With DFT (r2SCAN), we obtain for CaIr6Ge3Si (P-6m2) a theoretical E$_g$ (with SOC) of 0.00 eV.
Calculations on EuBiVO5 (P-1) with DFT (r2SCAN) yield a 6p orbital population per Bi atom (occupied states) of 1.3, an occupied Bi 6p band centre relative to E$_F$ of -6.31 eV, a 3d orbital population per V atom (occupied states) of 3.0, an occupied V 3d band centre relative to E$_F$ of -6.29 eV, a 2p orbital population per O atom (occupied states) of 4.8 and an occupied O 2p band centre relative to E$_F$ of -5.41 eV.
Calculations on Cs$_3$NbF$_8$ (P6$_3$mc) with DFT (r2SCAN) yield a DOS effective mass m$_d$* of the conduction band of 45 m₀, a N$_C$ (300 K) of 7.6e+21 per cm³, an energy offset of the second conduction band from the first of 0.00 eV, an effective mass (holes) of 14 m₀, a hole density-of-states effective mass of 14 m₀ and a valence-band effective DOS at 300 K of 1.3e+21 per cm³.
With r2SCAN+U, we obtain for NaV$_3$(PO$_4$)$_3$ (Ima2) a shear modulus G of 62.2 GPa, a Young's modulus of elasticity of 155 GPa, a Poisson's ratio ν of 0.25, a mass per unit volume of 3.40 g/cm^3, a B of 103 GPa and a universal anisotropy of 0.35.
With r2SCAN+rVV10, we obtain for C8H7BrClNO (P21/c) a DOS effective mass m$_d$* of the conduction band of 3.1 m₀, a N$_C$ (300 K) of 1.4e+20 per cm³, an energy offset of the second conduction band from the first of 0.00 eV, an effective mass (holes) of 3.1 m₀, a hole density-of-states effective mass of 4.9 m₀ and a valence-band effective DOS at 300 K of 2.7e+20 per cm³.
Calculations on TbAsSe (Pnma) with DFT (r2SCAN) yield an average atomic basin volume of terbium from Bader analysis of 16.2 Å³, an average atomic basin volume of arsenic from Bader analysis of 23.4 Å³ and an average atomic basin volume of selenium from Bader analysis of 27.9 Å³.
With DFT (r2SCAN), we obtain for VCr$_2$B$_6$ (P6/mmm) an unscreened Drude plasma energy of 3.59 eV, an unscreened plasma energy (minimum over polarisation directions) of 2.86 eV, an energy of the lowest-lying plasmon of 11.40 eV, a −ε$_1$/ε$_2$ at 633 nm of 0.20, an α$_s$ (opaque sample) of 41 % and a daylight transmittance of a 10 nm film of 24 %.
Calculations on Fr$_2$NaTlI$_6$ (Fm$\bar{3}$m) with r2SCAN+rVV10 yield a volume of 44 Å³ per atom.
With DFT (r2SCAN), we obtain for La$_{12}$Ni$_6$In (Im$\bar{3}$) a real part of the dielectric function at 633 nm of -6.4 and an imaginary relative permittivity (2nk) at 633 nm of 17.
Calculations on Ba$_3$Zn$_2$Ge$_3$ (Cmcm) with DFT (r2SCAN) yield a nearest-neighbour Zn–Ge distance of 2.64 angstrom, a d$_{NN}$(Ge–Ge) of 2.65 angstrom, a nearest-neighbour Ba–Zn distance of 3.28 angstrom and a nearest-neighbour Ba–Ge distance of 3.29 angstrom.
With r2SCAN+U+rVV10, we obtain for LiTlMnBr4 (I-4) an average atomic basin volume of lithium from Bader analysis of 3.8 Å³, an average atomic basin volume of thallium from Bader analysis of 31.1 Å³, an average atomic basin volume of manganese from Bader analysis of 16.2 Å³ and an average atomic basin volume of bromine from Bader analysis of 40.0 Å³.
Calculations on Sc$_2$CrHfS$_6$ (R3) with r2SCAN shifted to the HSE06 gap yield a theoretical absorption onset relative to the band gap of 0.03 eV, a direct-transition absorption onset at α = 10 × 10⁴ cm⁻¹ of 1.58 eV, an α at 589 nm (direct transitions only) of 17 per μm and an ideal solar cell efficiency η (thickness L = 0.5 μm, direct absorption) of 30.5 %.
Calculations on YTa$_2$CrC$_4$ (Cmcm) with DFT (r2SCAN) yield an enthalpy of formation of -0.5 eV/atom.
Calculations on CaMg(TeO$_3$)$_2$ (C2/c) with DFT (r2SCAN) yield an incompressibility of 39 GPa.
With r2SCAN+U, we obtain for RaYb$_2$CoO$_5$ (Immm) an enthalpy of formation of -2.9 eV/atom.
Calculations on Hg (R-3m) with DFT (r2SCAN) yield an unscreened Drude plasma energy of 7.44 eV, an unscreened plasma energy (minimum over polarisation directions) of 7.00 eV, an energy of the lowest-lying plasmon of 6.68 eV, an interband transition threshold of 0.83 eV, an α$_s$ (opaque sample) of 34 % and a daylight transmittance of a 10 nm film of 29 %.
With DFT (r2SCAN), we obtain for Hf3Zr3PtBi2 (P-62m) an average net Bader charge per Hf atom of 1.07 e, an average net Bader charge per Zr atom of 1.00 e, an average net Bader charge per Pt atom of -2.80 e and an average net Bader charge per Bi atom of -1.71 e.
Calculations on Sc$_5$Ir$_6$Ga (Immm) with DFT (r2SCAN) yield a shear modulus G of 88.8 GPa, a Young's modulus of elasticity of 230 GPa, a Poisson's ratio ν of 0.30, a mass per unit volume of 12.5 g/cm^3, a B of 189 GPa and a universal anisotropy of 0.05.
With DFT (r2SCAN), we obtain for La3ZnAl2 (P-3m1) an electric field gradient V$_{zz}$ at Zn of 0.39 ×10²¹ V/m², an electric field gradient asymmetry η at the zinc nucleus of 0.00, an absolute value of eQV_zz/h at the zinc nucleus of 1.15 MHz and a highest Zn NQR frequency of 0.344 MHz.
With r2SCAN+rVV10, we obtain for C$_{14}$H$_{14}$MnN$_4$O$_4$ (Iba2) an average atomic basin volume of manganese from Bader analysis of 10.6 Å³, an average atomic basin volume of carbon from Bader analysis of 9.8 Å³, an average atomic basin volume of oxygen from Bader analysis of 14.3 Å³, an average atomic basin volume of nitrogen from Bader analysis of 15.2 Å³ and an average atomic basin volume of hydrogen from Bader analysis of 5.1 Å³.
With DFT (r2SCAN), we obtain for Zr$_2$Ti$_3$Co$_2$ (C2/m) a volume of 17 Å³ per atom.
With r2SCAN shifted to the HSE06 gap, we obtain for Rb$_2$SrRu$_2$O$_7$ (I4/mmm) a static index of refraction (electronic only) of 2.58, an optical permittivity ε$_{opt}$ of 6.68, a refractive index n (λ = 589 nm) of 3.15, a Δn (long-wavelength limit) of 0.149, a 589 nm birefringence of 0.571 and a direct-transition absorption onset at α = 1 × 10⁴ cm⁻¹ of 1.77 eV.
Calculations on Ca$_3$In$_2$Sn (Cmmm) with DFT (r2SCAN) yield a calcium 3d density of states at the Fermi energy per eV per calcium atom of 0.16, an indium 5s density of states at the Fermi energy per eV per indium atom of 0.056, an indium 5p density of states at the Fermi energy per eV per indium atom of 0.28, a tin 5s density of states at the Fermi energy per eV per tin atom of 0.034 and a tin 5p density of states at the Fermi energy per eV per tin atom of 0.34.
Calculations on Fr$_2$KCu$_2$Cl$_6$ (C2/m) with r2SCAN+rVV10 yield an electric field gradient V$_{zz}$ at Cu of -3.39 ×10²¹ V/m², an electric field gradient asymmetry η at the copper nucleus of 0.33, an absolute value of eQV_zz/h at the copper nucleus of 18.0 MHz and a highest Cu NQR frequency of 9.18 MHz.